CoNi3Cu2 [P4mm], (110) surface, 7.0 Å film | EAM (force field) | surface energy per unit area: 1.77 J/m2
SiO2 [P1], vanadium-on-Si substitution (site 2 of 4), site fraction 1/16 | MS-B86bl (remark: doubtful: it includes the strain energy of another functional's geometry) | ΔE_sub: 1.97 eV